Simulation summary

The (010) surface plane of Bi(N3)3 [P-1, No. 2] was studied in r2SCAN+rVV10, where its VBM depth below vacuum equals 7.28 eV. The (100) surface of Mg2MnNb2O8 [C2/c] was studied in r2SCAN, where its VBM depth below vacuum equals 4.20 eV. Within r2SCAN, the (10-2) surface plane of Sc2Si2O7 [P-1, No. 2] is found to have a VBM depth below vacuum of 7.22 eV. The (100) surface plane of SnGeO4 [Cmmm, No. 65] was studied in r2SCAN, where its VBM depth below vacuum equals 7.61 eV. The (010) surface plane of OsSbS [P21/c, No. 14] was studied in r2SCAN+rVV10, where its VBM depth below vacuum equals 5.00 eV. The (001) surface plane of TlLaTe4 [P4/nbm, No. 125] was studied in r2SCAN, where its VBM depth below vacuum equals 3.91 eV. Within r2SCAN, the (010) surface of MgWO4 [Cmmm] is found to have a VBM depth below vacuum of 7.17 eV. Within r2SCAN, the (010) surface of AcTaO4 [Cmc21] is found to have a VBM depth below vacuum of 6.48 eV. The (01-15) surface plane of Ba3Nb2O8 [R-3, No. 148] was studied in r2SCAN, where its VBM depth below vacuum equals 6.43 eV. Within r2SCAN, the (10-10) surface plane of YAgO2 [P63/mmc, No. 194] is found to have a VBM depth below vacuum of 5.30 eV. The (100) surface plane of Ba2Sn3O8 [C2/m, No. 12] was studied in r2SCAN, where its VBM depth below vacuum equals 3.28 eV. The (100) surface plane of NaSr2Si3O8(OH) [P-1, No. 2] was studied in r2SCAN, where its VBM depth below vacuum equals 7.45 eV.